Simulation summary

Q: What does r2SCAN+rVV10 give for regular Si-O bond near the a-La2O3/a-SiO2 interface (2.7 Å into the amorphous SiO2 from interface 1, total charge 0, reaction: Si-O + a free H atom → Si• + H-O) (remark: one path at one site in one model; an end point may not be fully relaxed; may include a change elsewhere in the stack; not checked against measurements)?
A: The energy of the final state relative to the neutral site alone and a free H atom is -0.17 eV.

Q: What does HISS give for a regular Si–O bond near the a-SiO2/a-InGaZnO4 interface (model 2) (2.1 Å into the amorphous SiO2 from interface 1, total charge 0, reaction: Si-O + a free H atom → Si• + H-O) (remark: one path at one site in one model; an end point may not be fully relaxed; the path dips below its end; not checked against measurements)?
A: The energy of the final state relative to the neutral site alone and a free H atom is 0.56 eV.